Simulation summary

compound & space group & system & method & remark & ¹⁴N HFC principal value A$_{ii}$ (lowest in magnitude) [MHz] & principal component of A(¹⁴N) with the second-largest magnitude [MHz] & A(¹⁴N) principal value (largest in magnitude) [MHz] & core polarisation term of the ¹⁴N isotropic HFCC [MHz] \\
\hline
AlN & - & nearest-neighbor $\mathrm{Mg_{Al}}$–$\mathrm{Hf_{Al}}$ pair, charge -1, spin 1/2, about Cs symmetry, nucleus: N with 4 Al at 1.87 to 1.90 Å, 3.55 Å from the atom with the most spin & HSE06 & - & 24.0 & 24.1 & 28.7 & -0.96 \\
GaN & - & nearest-neighbor $\mathrm{Cd_{Ga}}$–$\mathrm{Ca_{Ga}}$ pair, charge +1, spin 3/2, about C1 symmetry, nucleus: N with 3 Ga at 1.96 to 1.98 Å and 1 Ca at 2.26 Å, with the most spin & HSE06 & a state with opposed spins is lower; the ground state is unsure & -2.54 & -2.60 & 32.9 & -12.0 \\
h-BN & P6$_{3}$/mmc & nearest-neighbor $\mathrm{O_{N}}$–$\mathrm{B_{N}}$ pair, at the measured lattice, charge 0, spin 1/2, about C1 symmetry, nucleus: N with 3 B at 1.44 to 1.45 Å, 3.25 Å from the atom with the most spin & HSE06 & - & 2.49 & 2.55 & 5.06 & -0.69 \\
HfZrO4 & Pc & F on O's site next to N on O's site, polar orthorhombic phase, Hf and Zr in alternate (001) planes, charge +1, spin 1/2, on the O site with 1 Hf and 2 Zr at a mean 2.11 Å and the O site with 2 Hf and 1 Zr at a mean 2.11 Å, about C1 symmetry, nucleus: N with 2 Hf at 2.11 to 2.17 Å and 1 Zr at 2.22 Å, part of the defect and with the most spin & HSE06 & this charge is never the stable one & -17.3 & -18.2 & 93.7 & -37.8 \\